Relaxed structures from a DFT study of Mg on Si's site next to interstitial F in SiC (P63mc); 4H polytype, on the quasi-cubic site of Si

They can include metastable forms, forms that only their symmetry keeps from distorting, and reference structures, such as a clean host or a free molecule. Many lattices were held, and may come from another functional. Learned potentials proposed many of the starting structures, and made any amorphous part.

A supercell with the defect (80 C, 1 F, 1 Mg and 79 Si atoms, charge +1, net moment 2 μB), relaxed in HSE06:
161
Lattice="-6.1558 10.6622 0 7.6948 -2.6655 -10.0772 -12.3116 -5.3311 0" pbc="T T T"
Si -6.157 -5.301 -10.065
Si -3.063 -5.289 -10.062
Si 0.004 -5.331 -10.074
Si -7.684 -2.664 -10.073
Si -1.538 -2.649 -10.071
Si -3.08 -0.007 -10.073
Si -1.544 2.648 -10.074
Si -7.645 2.65 -10.073
Si -4.598 2.66 -10.073
F -10.736 3.035 -9.215
C -6.141 -5.339 -8.172
C -3.085 -5.339 -8.169
C -7.692 -2.666 -8.187
C -4.62 -2.67 -8.189
C -1.539 -2.664 -8.183
C 1.538 -2.667 -8.189
C 4.627 -2.665 -8.199
C -9.234 0.009 -8.191
C -6.16 0.002 -8.19
C -3.079 -0.002 -8.184
C 0.003 0.001 -8.189
C 3.084 -0.003 -8.189
C -7.703 2.668 -8.184
C -4.616 2.666 -8.187
C -1.539 2.664 -8.186
C 1.541 2.67 -8.188
C -6.158 5.329 -8.186
C -3.077 5.331 -8.197
C 0.004 5.34 -8.198
C -10.767 2.695 -7.811
Si -0.001 -3.557 -7.56
Si -6.16 -3.55 -7.55
Si -3.078 -3.549 -7.555
Si -7.696 -0.89 -7.558
Si -4.623 -0.891 -7.565
Si -1.537 -0.885 -7.56
Si 1.538 -0.889 -7.564
Si 4.622 -0.89 -7.558
Si -6.151 1.776 -7.555
Si -3.08 1.776 -7.561
Si 0.002 1.776 -7.564
Si 3.079 1.778 -7.566
Si -4.616 4.443 -7.559
Si -1.539 4.443 -7.571
Si 1.539 4.449 -7.564
Si -3.079 7.105 -7.569
Si -9.181 1.746 -7.475
Si -7.694 4.445 -7.544
Si -0.049 7.078 -7.49
Si -4.615 -6.137 -7.399
C -7.68 -6.225 -5.666
C -9.233 -3.554 -5.672
C -6.164 -3.553 -5.656
C -3.086 -3.554 -5.667
C -10.773 -0.874 -5.671
C -7.703 -0.887 -5.662
C -4.632 -0.895 -5.676
C -1.54 -0.887 -5.661
C 1.539 -0.889 -5.665
C -6.158 1.779 -5.66
C -3.082 1.777 -5.67
C 0.001 1.777 -5.666
C -4.616 4.444 -5.663
C -1.537 4.453 -5.679
C -6.156 7.106 -5.669
C -3.068 7.106 -5.678
C -12.317 1.774 -5.617
C -9.222 1.775 -5.606
C -7.698 4.444 -5.648
C -10.772 4.481 -5.557
Si -1.547 -2.672 -5.063
Si -3.096 -0.006 -5.074
Si 3.093 -0.005 -5.072
Si -1.541 2.68 -5.075
Si 1.542 2.682 -5.073
Si -4.606 7.988 -5.068
Si -6.166 -5.314 -5
Si -7.699 -2.662 -5.039
Si -4.623 -2.665 -5.04
Si -12.312 -0.005 -5.026
Si -9.232 -0.005 -5.019
Si -6.162 0 -5.042
Si 0.001 0 -5.049
Si -13.854 2.667 -5.025
Si -10.77 2.674 -4.996
Si -7.683 2.672 -5.013
Si -4.616 2.668 -5.041
Si -9.219 5.349 -4.998
Si -6.152 5.332 -5.036
Si -3.075 5.333 -5.048
C -9.199 -5.346 -3.192
C -4.624 -2.671 -3.151
C -10.766 -2.631 -3.191
C -6.168 -0.003 -3.154
C -3.116 -0.018 -3.197
C -1.542 2.697 -3.196
C -3.072 5.33 -3.158
C -7.721 7.971 -3.189
C -4.588 7.974 -3.192
C -7.699 -2.666 -3.147
C -12.311 -0.003 -3.142
C -9.235 0.002 -3.137
C -0.001 -0.006 -3.11
C -13.848 2.664 -3.142
C -10.773 2.662 -3.122
C -7.69 2.669 -3.132
C -4.616 2.665 -3.149
C -12.313 5.333 -3.125
C -9.228 5.329 -3.124
C -6.152 5.331 -3.144
Si -10.682 -4.394 -2.635
Si -1.635 0.936 -2.633
Si -6.155 8.757 -2.587
Si -7.683 -4.44 -2.513
Si -12.311 -1.777 -2.531
Si -9.226 -1.765 -2.516
Si -6.159 -1.778 -2.52
Si -3.084 -1.785 -2.537
Si -13.849 0.886 -2.518
Si -10.773 0.886 -2.507
Si -7.697 0.891 -2.514
Si -4.637 0.887 -2.528
Si -15.386 3.549 -2.531
Si -12.311 3.554 -2.505
Si -9.231 3.552 -2.502
Si -6.151 3.556 -2.511
Si -3.081 3.562 -2.527
Si -10.769 6.218 -2.509
Si -7.695 6.207 -2.506
Si -4.605 6.209 -2.522
Mg -0.003 -0.017 -0.877
C -10.472 -4.274 -0.779
C -1.827 1.05 -0.781
C -6.153 8.623 -0.746
C -12.308 -1.784 -0.63
C -9.218 -1.752 -0.617
C -6.157 -1.779 -0.624
C -13.846 0.887 -0.623
C -10.776 0.885 -0.615
C -7.7 0.894 -0.621
C -4.656 0.885 -0.63
C -9.238 3.542 -0.613
C -15.388 3.552 -0.634
C -12.309 3.552 -0.614
C -6.154 3.554 -0.618
C -3.084 3.566 -0.626
C -13.817 6.22 -0.619
C -10.763 6.216 -0.618
C -7.71 6.191 -0.615
C -4.596 6.194 -0.625
C -9.232 8.881 -0.641
Si -12.312 0.001 0
Si -6.178 -0.006 -0.001
Si -3.128 -0.014 -0.011
Si -13.848 2.662 -0.002
Si -7.694 2.666 0
Si -4.622 2.662 -0.003
Si -6.154 5.33 -0.002
Si -10.775 7.991 -0.007
Si -7.699 7.972 -0.016
Si -4.611 7.98 -0.011

A supercell with the defect (80 C, 1 F, 1 Mg and 79 Si atoms, charge +1), relaxed in HSE06:
161
Lattice="-6.1558 10.6622 0 7.6948 -2.6655 -10.0772 -12.3116 -5.3311 0" pbc="T T T"
Si -3.071 -5.277 -10.075
Si -7.691 -2.658 -10.075
Si -1.544 -2.646 -10.074
Si -9.206 -0.019 -10.062
Si -3.084 -0.003 -10.074
Si -7.646 2.657 -10.059
Si -4.601 2.663 -10.074
F -10.396 2.488 -9.223
C -6.154 -5.334 -8.196
C -3.083 -5.34 -8.189
C -7.697 -2.66 -8.189
C -4.625 -2.668 -8.195
C -1.544 -2.663 -8.186
C 1.532 -2.664 -8.19
C 4.62 -2.664 -8.203
C -9.234 0.017 -8.171
C -6.162 0.004 -8.187
C -3.083 0.001 -8.186
C -0.003 0.004 -8.189
C 3.079 0 -8.191
C -7.703 2.664 -8.166
C -4.617 2.669 -8.187
C -1.542 2.668 -8.188
C 1.537 2.675 -8.188
C -6.161 5.33 -8.188
C -3.081 5.334 -8.199
C 0.003 5.342 -8.2
C -10.743 2.654 -7.823
Si -6.163 -3.554 -7.562
Si -3.086 -3.55 -7.565
Si -0.005 -3.555 -7.564
Si -4.625 -0.891 -7.565
Si -1.541 -0.884 -7.561
Si 1.535 -0.886 -7.567
Si 4.619 -0.891 -7.568
Si -3.082 1.778 -7.56
Si -0.003 1.778 -7.564
Si 3.077 1.779 -7.567
Si -4.618 4.445 -7.56
Si -1.546 4.446 -7.569
Si 1.538 4.45 -7.557
Si -3.081 7.111 -7.575
Si -4.623 -6.159 -7.487
Si -7.694 -0.893 -7.549
Si -6.147 1.779 -7.548
Si -7.694 4.443 -7.546
Si -0.054 7.085 -7.5
Si -9.16 1.738 -7.397
C -7.686 -6.225 -5.674
C -9.236 -3.552 -5.674
C -6.163 -3.56 -5.665
C -3.093 -3.562 -5.676
C -10.773 -0.871 -5.666
C -7.699 -0.893 -5.656
C -4.631 -0.895 -5.677
C -1.544 -0.887 -5.663
C 1.534 -0.886 -5.667
C -6.152 1.778 -5.653
C -3.082 1.779 -5.67
C -0.003 1.779 -5.664
C -7.698 4.44 -5.65
C -4.618 4.445 -5.664
C -1.539 4.454 -5.68
C -6.161 7.106 -5.672
C -3.071 7.108 -5.682
C -12.319 1.776 -5.625
C -9.199 1.761 -5.555
C -10.774 4.451 -5.617
Si -1.555 -2.674 -5.074
Si -3.098 -0.003 -5.067
Si 3.09 -0.004 -5.076
Si -1.545 2.681 -5.067
Si 1.539 2.683 -5.072
Si -4.608 7.99 -5.077
Si -6.162 -5.327 -5.024
Si -7.697 -2.669 -5.041
Si -4.627 -2.668 -5.047
Si -9.226 -0.016 -5
Si -6.159 -0.001 -5.037
Si -0.005 0.003 -5.049
Si -10.767 2.664 -5
Si -7.67 2.671 -4.995
Si -4.613 2.669 -5.037
Si -9.23 5.335 -5.023
Si -6.155 5.333 -5.039
Si -3.078 5.336 -5.049
Si -0.004 5.329 -5.028
Si -1.545 8 -5.03
C -9.203 -5.342 -3.193
C -4.627 -2.67 -3.156
C -10.77 -2.63 -3.192
C -6.17 -0.001 -3.15
C -3.119 -0.011 -3.194
C -1.548 2.701 -3.194
C -3.077 5.337 -3.159
C -7.729 7.974 -3.197
C -4.592 7.979 -3.196
C -7.7 -2.669 -3.148
C -12.315 0.002 -3.145
C -9.237 -0.003 -3.126
C -0.011 0.004 -3.108
C -13.853 2.668 -3.145
C -10.776 2.664 -3.126
C -7.686 2.674 -3.12
C -4.618 2.669 -3.146
C -12.311 5.33 -3.141
C -9.237 5.326 -3.142
C -6.155 5.334 -3.147
Si -10.689 -4.392 -2.64
Si -1.66 0.955 -2.579
Si -6.163 8.783 -2.638
Si -7.682 -4.441 -2.52
Si -12.319 -1.773 -2.533
Si -9.227 -1.768 -2.515
Si -6.161 -1.776 -2.521
Si -3.092 -1.776 -2.54
Si -13.854 0.891 -2.52
Si -10.777 0.887 -2.507
Si -7.698 0.892 -2.508
Si -4.639 0.89 -2.519
Si -15.388 3.555 -2.533
Si -12.313 3.556 -2.509
Si -9.234 3.553 -2.506
Si -6.15 3.56 -2.506
Si -3.084 3.569 -2.522
Si -10.773 6.219 -2.518
Si -7.703 6.206 -2.523
Si -4.611 6.214 -2.528
Mg -0.026 0.01 -0.875
C -10.47 -4.265 -0.779
C -6.16 8.547 -0.781
C -1.76 1.014 -0.743
C -12.318 -1.777 -0.636
C -6.162 -1.774 -0.626
C -9.219 -1.75 -0.62
C -13.854 0.896 -0.625
C -10.783 0.889 -0.616
C -7.706 0.897 -0.618
C -4.662 0.886 -0.624
C -9.242 3.548 -0.616
C -15.395 3.562 -0.63
C -12.314 3.557 -0.617
C -6.157 3.56 -0.615
C -3.094 3.587 -0.625
C -13.82 6.221 -0.621
C -10.769 6.221 -0.624
C -7.714 6.191 -0.627
C -4.611 6.211 -0.626
C -9.24 8.89 -0.644
Si -7.693 -2.663 0.001
Si -12.321 0.002 -0.006
Si -6.179 0.002 -0.002
Si -3.105 0.016 -0.026
Si -13.849 2.667 0
Si -7.698 2.67 0
Si -4.621 2.666 -0.006
Si -1.561 2.672 -0.019
Si -9.248 5.317 0.001
Si -6.16 5.331 0
Si -10.781 7.999 -0.011
Si -7.739 7.962 -0.009
